Simulation summary

When orthorhombic ordered Na0.25Li0.75I (Pca2_1) is calculated with r²SCAN+rVV10, the mass density is 3.32 g/cm3, the ΔE vs. competing phases is 29 meV/atom and the cohesive energy (E_coh) is 2.84 eV atom⁻¹. When tetragonal UCs4O5 (I4/m) is calculated with DFT (r2SCAN), the mass density is 5.41 g/cm3, the ΔE vs. competing phases is -25 meV/atom and the cohesive energy (E_coh) is 4.65 eV atom⁻¹. We ran DFT (r2SCAN) on monoclinic Cu2P2SeS (P2_1/m) and found that its mass density is 4.54 g/cm3, its ΔE vs. competing phases is 9 meV/atom, its cohesive energy (E_coh) is 3.58 eV atom⁻¹ and its total DOS at the Fermi energy is 0.11 per eV per atom. We ran r²SCAN+rVV10 on trigonal Sc2SbCl2 (P-3m1) and found that its mass density is 3.87 g/cm3, its cohesive energy (E_coh) is 4.53 eV atom⁻¹ and its total DOS at the Fermi energy is 0.405 per eV per atom.